First-principles data

Compound	Symmetry	Case	Method	Remark	Result
LaGa(BO3)2	R-3	temperature: 300	Boltzmann equation in r²SCAN	-	mean lattice thermal conductivity at 300 K by the Boltzmann equation in r2SCAN 4.14 W/(m K); lattice thermal conductivity in r2SCAN at 300 K in the worst direction 3.30 W/(m K); ratio of the best direction's lattice thermal conductivity to the worst's at 300 K by the Boltzmann equation in r2SCAN 1.38; mean width of the phonons, as a share of their frequency, at 300 K by the Boltzmann equation in r2SCAN 3.18 %; share of the lattice thermal conductivity that is tunnelling between modes at 300 K by the Boltzmann equation in r2SCAN 9.52 %
magnesium vanadium sulfide MgVS₂	R3̄m	temperature: 300, grain: 20	Boltzmann equation in r²SCAN+rVV10	without scattering by spins	mean lattice thermal conductivity at 300 K by the Boltzmann equation in r2SCAN 12.38 W/(m K); lattice thermal conductivity in its worst direction at 300 K by the Boltzmann equation in r2SCAN 12.27 W/(m K); ratio of the best direction's lattice thermal conductivity to the worst's at 300 K by the Boltzmann equation in r2SCAN 1.01; mean lattice thermal conductivity in r2SCAN with dispersion forces at 300 K in grains of 20 nm 5.7 W/(m K)
Li2MgTa2Nb2O8	P2/m	temperature: 300, grain: 20	Boltzmann equation in r²SCAN	-	mean lattice thermal conductivity at 300 K by the Boltzmann equation in r2SCAN 16.71 W/(m K); lattice thermal conductivity in its worst direction at 300 K by the Boltzmann equation in r2SCAN 5.22 W/(m K); ratio of the best direction's lattice thermal conductivity to the worst's at 300 K by the Boltzmann equation in r2SCAN 5.15; mean width of the phonons, as a share of their frequency, at 300 K by the Boltzmann equation in r2SCAN 1.33 %; share of the lattice thermal conductivity that is tunnelling between modes at 300 K by the Boltzmann equation in r2SCAN 1.66 %; mean lattice thermal conductivity in r2SCAN at 300 K in grains of 20 nm 6.5 W/(m K)
orthorhombic perovskite BaHfS₃	-	temperature: 300	Boltzmann equation in r²SCAN+rVV10	-	mean lattice thermal conductivity at 300 K by the Boltzmann equation in r2SCAN 1.88 W/(m K); lattice thermal conductivity in its worst direction at 300 K by the Boltzmann equation in r2SCAN 1.73 W/(m K); ratio of the best direction's lattice thermal conductivity to the worst's at 300 K by the Boltzmann equation in r2SCAN 1.15; mean width of the phonons, as a share of their frequency, at 300 K by the Boltzmann equation in r2SCAN 3.65 %; share of the lattice thermal conductivity that is tunnelling between modes at 300 K by the Boltzmann equation in r2SCAN 17.12 %